Compound & Symmetry & Case & Functional & Remark & Result \\
\hline
zinc-blende AlAs & F-43m & Pd on Al's site & DD-RSH-CAM & - & highest stable charge 1 e; lowest stable charge -2 e \\
ordered Ge$_{0.25}$Si$_{0.75}$ & P-4m2, No. 115 & phosphorus in an interstitial position, ordered alloy & HSE06 & a lower state may be missing; this method missed its lab check & highest stable charge 1 e; lowest stable charge -1 e \\
magnesium aluminate spinel & Fd-3m, No. 227 & chromium in an interstitial position & r²SCAN with HSE06 band edges & a lower state may be missing; the carriers may be the host's own; a charge may not be stable & highest stable charge 4 e \\
w-indium nitride & - & substitutional arsenic impurity at the nitrogen site & r²SCAN with HSE06 band edges & a further charge may be stable; this method missed its lab check & highest stable charge 1 e; lowest stable charge 0.00 e \\
2H-tungsten disulfide & P6$_{3}$/mmc, No. 194 & substitutional strontium impurity at the tungsten site & HSE06 & a further charge may be stable & highest stable charge 0.00 e \\
baddeleyite-type hafnium oxide & - & argon in an interstitial position & DD-RSH-CAM & the carriers may be the host's own; a lower state may be missing; a further charge may be stable; this method missed its lab check & highest stable charge 2 e \\
cubic gallium phosphide & - & substitutional boron impurity at the phosphorus site & HSE06 & a further charge may be stable & highest stable charge 0.00 e; lowest stable charge -2 e \\
CuAu-I Ga$_{0.5}$Al$_{0.5}$As & - & substitutional copper impurity at the gallium site, ordered alloy & r²SCAN with HSE06 band edges & this method missed its lab check & highest stable charge 0.00 e; lowest stable charge -2 e \\
rutile TiO2 & P42/mnm & Pt on Ti's site & r²SCAN with HSE06 band edges & - & highest stable charge 2 e; lowest stable charge -2 e \\
4H-silicon carbide & - & substitutional manganese impurity at the carbon site, 2a site, CN = 4 (Si), d$_{avg}$ = 1.89 Å & HSE06 & this method missed its lab check & highest stable charge 2 e; lowest stable charge -1 e \\
substitutional defect N_S in an unsupported 2H-MoS$_{2}$ sheet one monolayer thick & - & - & HSE06 & - & highest stable charge 0.00 e; lowest stable charge -1 e \\
zinc-blende GeSi & F-43m & Gd on Ge's site & HSE06 & not checked against measurements & highest stable charge 1 e; lowest stable charge -1 e \\